First-principles data

* Ba5LaO6 in C2/m, neutral O vacancy (site 2 of 2), 36-atom cell, from the pure elements: HSE (remark: doubtful: it includes the strain energy of another functional's geometry) formation enthalpy 6.30 eV
* B1 zinc oxide, As-on-Zn substitution (As_Zn), 1 out of 16: GGA-PBEsol calculated maximum bandgap in the neighbourhood of the Fermi energy 0.598 eV, calculated energy separation between the highest filled and lowest empty states 0.000 eV; vs experiment: undoped ZnO (wurtzite, P63mc): band gap = 3.37 eV (bulk)
* Cu₄Bi₄Hf₂O₈SeS₃ in Amm2: HSE (remark: doubtful: it includes the strain energy of another functional's geometry) Cu₂Bi₂HfO₄Se₂–Cu₂Bi₂HfO₄S₂ mixing energy (I4/mmm endmembers as reference) 1.421 meV/atom
* BaV2P4O14 in P-1, Ti substituting for V, 1 in 4: HSE12s calculated energy separation between the highest filled and lowest empty states 1.830 eV, net spin magnetisation per cell 7 Bohr magnetons, max. atomic spin moment ms 1.674 Bohr magnetons
* K3NiO2 in P42/mnm, (100) surface, 6.0 Å film: r²SCAN+rVV10 ionization potential 1.85 eV
* Mg8In3 in C2/m, (100) surface, 14.4 Å film: PET-OMat-S (machine-learned potential) specific surface energy 0.63 J/m^2
* Ba₂LaFeO₆ in Fm3̄m, Rb-on-Ba substitution (Rb_Ba), 1 out of 8: vdW-DF-cx (remark: not the ground state) calculated maximum bandgap in the neighbourhood of the Fermi energy 0.407 eV, calculated energy separation between the highest filled and lowest empty states 0.000 eV
* Ge2SeTe in Pmc21, sheet, 1 layer: SCAN (remark: doubtful) ionization potential 4.40 eV
* YNi₂Zn₃ in P6/mmm, Lu-on-Y substitution (Lu_Y), 1 out of 6: GGA-PBEsol substitution energy E_sub 0.14 eV
* Cu₂ZnAlSe₄ in I4̄2m, Cd-on-Al substitution (Cd_Al), 1 out of 4: PET-MAD-S 1.6 (machine-learned potential) substitution energy E_sub 1.79 eV
* ordered Ta₀.₈Nb₀.₂ in I4/m, (001) surface, 11.5 Å slab: GGA-PBEsol density of states within about 0.2 eV of the Fermi energy 1.088 states/eV per atom
* LaCe₂Fe₃Ge₉ in Fmm2: PET-OMat-S (machine-learned potential) bulk modulus B0 95 GPa
* CsBi₂Br₇ in P1̄, Pb-on-Bi substitution (Pb_Bi) (site 2 of 2), 1 out of 8: MS0 net spin magnetisation per cell 1.006 Bohr magnetons, max. atomic spin moment ms 0.177 Bohr magnetons
* Y4ZnGa3 in Imm2, (010) surface, 6.4 Å film: GGA-PBEsol specific surface energy 1.38 J/m^2
* TiV₂MoO₁₀ in P4, neutral vacancy on the vanadium sublattice (v_V), calculated in a cell of 28 atoms: PBEsol+SOC (remark: doubtful: differences from other cells or methods may come from unequal k-meshes, smearings or other settings) max. atomic spin moment ms 0.451 Bohr magnetons
* Ga6P3AsSb2 in P3m1, Se substituting for Sb (site 2 of 2), 1 in 6: PET-OMat-S (machine-learned potential) substitution energy E_sub -0.80 eV
* In₆PAs₄Sb in P3m1: GGA-PBEsol calculated energy separation between the highest filled and lowest empty states 0.000 eV
* MgV₂O₄ in Imma, Al-on-Mg substitution (Al_Mg), 1 out of 4: GGA-PBEsol substitution energy E_sub 0.28 eV
* Sc₂HfB₆ in P6/mmm, neutral Hf-on-Sc antisite (Hf_Sc), 27-atom cell, chemical potentials of the pure elements: r²SCAN formation enthalpy -0.53 eV
* Hf₄AlC₃ in P6₃/mmc: PET-OMat-S (machine-learned potential) shear modulus (VRH average) 122.7 GPa, VRH-averaged elastic modulus E 296.3 GPa, C11 347.1 GPa, C12 87.80 GPa, C13 83.41 GPa, C33 317.3 GPa
* CaCu2Al in P63/mmc, neutral Cu vacancy, 32-atom cell: mBEEF density of states within about 0.4 eV of the Fermi energy 0.452 states/eV per atom
* SiC (silicon carbide) in R3m, freestanding sheet, 1L: rVV10 (remark: doubtful) electron effective mass m* 0.39 m_e
* NbV₅W₄ in P4/mmm, (101) surface, 12.0 Å slab: BLYP (remark: doubtful: it includes the strain energy of another functional's geometry) specific surface energy 2.56 J/m^2
* CaMg5AlGa in C2/c: HSE03 density of states within about 0.4 eV of the Fermi energy 0.337 states/eV per atom
* ScPdIn2 in Cmcm, (001) surface, 7.3 Å film: r²SCAN specific surface energy 1.33 J/m^2
* BaAl₂Ge₂ in I4/mmm, (100) surface, 6.4 Å slab: LDA calculated VBM–CBM gap 0.00 eV
* ordered Hf₂TiSi₀.₅Ge₁.₅ in Amm2: r²SCAN enthalpy of formation -0.77 eV per atom
* Li₂CrCl₄ in C2/c, Cd-on-Li substitution (Cd_Li) (6-fold site), 1 out of 8: PBEsol+U (remark: not the ground state) net spin magnetisation per cell 17 Bohr magnetons, max. atomic spin moment ms 3.999 Bohr magnetons
* Mg2LaAg in F-43m, neutral Mg-on-La antisite, 64-atom cell: optB88-vdW density of states within about 0.4 eV of the Fermi energy 0.653 states/eV per atom
* CaPbTeS in P4/mmm: r²SCAN lattice parameter along the a axis 4.370 Å, c lattice constant 6.235 Å, D_calc 5.674 g cm⁻³, mean nearest-neighbour (NN) spacing 3.090 Å, mean separation ⟨d⟩ between tellurium and its 6 closest neighbors 3.099 Å, mean separation ⟨d⟩ between sulfur and its 6 closest neighbors 3.099 Å
* Mg₂YPd in Cmcm, (001) surface, 16.5 Å slab: HSE density of states within about 0.2 eV of the Fermi energy 0.399 states/eV per atom
* Cd₇S₆Se in R3m, neutral interstitial H atom (Hᵢ), 42-atom cell, chemical potentials of the pure elements: LDA (remark: doubtful: it includes the strain energy of another functional's geometry) formation enthalpy 1.29 eV